Calculated properties

compound & symmetry & method & remark & result \\
\hline
TiCo5 & #65 & PBEsol+SOC & - & density of states within about 0.2 eV of the Fermi level 1.003 states/eV per atom; largest spin moment on one atom 1.374 μB; largest orbital moment on one atom, in size 0.064 μB \\
KHgF & #129 & PET-MAD-S 1.6 (machine-learned potential) & without LO-TO splitting & highest zone-center phonon 224 cm-1 \\